First-principles data

Y2Cu2Zn intermetallic (P4/mbm, #127) by DFT-r2SCAN → permittivity at 633 nm (ε1) -8.3, permittivity at 633 nm (ε2) 11
Ni3Rh2 (Immm) by DFT-r2SCAN → interband ε2 (0.5 eV) 83, interband ε2 (0.75 eV) 70, interband ε2 (1 eV) 56, interband ε2 (1.25 eV) 49, interband ε2 (1.5 eV) 41, interband ε2 (2 eV) 29
Li4GeSe4 (Cmcm, #63) by DFT-r2SCAN → volume 21.9 Å³ per atom
lanthanum magnesium platinum antimonide (La2MgPt4Sb3) (P-4m2, #115) by DFT-r2SCAN → interband ε2 (0.5 eV) 73, interband ε2 (0.75 eV) 32, interband ε2 (1 eV) 21, interband ε2 (1.25 eV) 15, interband ε2 (1.5 eV) 14, interband ε2 (2 eV) 14